{"formula": "211 MAX phase Ta2AlC", "xc": "DFT-r2SCAN", "mass density [g/cm3]": 11.67, "decomposition energy (negative if stable) [meV atom⁻¹]": 5, "cohesive energy per atom [eV/atom]": 7.37, "D(EF) [per eV per atom]": 0.31, "expt.": "density = 11.46 g/cm³"}
{"formula": "CsMnCl4", "sg": "R-3", "xc": "DFT-r2SCAN", "mass density [g/cm3]": 3.04, "decomposition energy (negative if stable) [meV atom⁻¹]": 25, "cohesive energy per atom [eV/atom]": 3.23}
{"formula": "Li3N", "sg": "R-3m, No. 166", "xc": "DFT-r2SCAN", "mass density [g/cm3]": 1.62, "cohesive energy per atom [eV/atom]": 2.69, "expt.": "Li3N (phase not stated): density = 1.27 g/cm³ (hexagonal)"}
{"formula": "BiNbSe2Br5", "sg": "F222, No. 22", "xc": "r2SCAN+D4", "mass density [g/cm3]": 3.85, "decomposition energy (negative if stable) [meV atom⁻¹]": 61}
{"formula": "FeF4", "sg": "I4/mmm, No. 139", "xc": "r2SCAN+U", "mass density [g/cm3]": 3.57, "decomposition energy (negative if stable) [meV atom⁻¹]": 47}
{"formula": "U(OH)3Cl", "sg": "R3m, No. 160", "xc": "r2SCAN+rVV10", "mass density [g/cm3]": 5.85, "decomposition energy (negative if stable) [meV atom⁻¹]": 74, "cohesive energy per atom [eV/atom]": 4.78}
{"formula": "MnBe2B2", "sg": "Immm, No. 71", "case": "spin polarization neglected", "xc": "DFT-r2SCAN", "mass density [g/cm3]": 4.12, "cohesive energy per atom [eV/atom]": 4.53, "D(EF) [per eV per atom]": 0.395}
{"formula": "Si7O2N7H3", "sg": "P1, No. 1", "xc": "DFT-r2SCAN", "mass density [g/cm3]": 2.25, "decomposition energy (negative if stable) [meV atom⁻¹]": 21, "cohesive energy per atom [eV/atom]": 5.45}
{"formula": "perovskite KCuF3", "sg": "I4/mcm", "xc": "DFT-r2SCAN", "mass density [g/cm3]": 4.00, "decomposition energy (negative if stable) [meV atom⁻¹]": -32, "cohesive energy per atom [eV/atom]": 3.87}
{"formula": "Fe2V2O5(PO4)2", "sg": "C2, No. 5", "xc": "r2SCAN+U", "mass density [g/cm3]": 2.04}
{"formula": "SrCaMn2O6", "sg": "C2221", "xc": "r2SCAN+U", "mass density [g/cm3]": 4.88, "decomposition energy (negative if stable) [meV atom⁻¹]": 14}
{"formula": "matlockite-type SrBrF", "sg": "P4/nmm, No. 129", "xc": "DFT-r2SCAN", "mass density [g/cm3]": 4.70, "decomposition energy (negative if stable) [meV atom⁻¹]": -60, "cohesive energy per atom [eV/atom]": 4.72}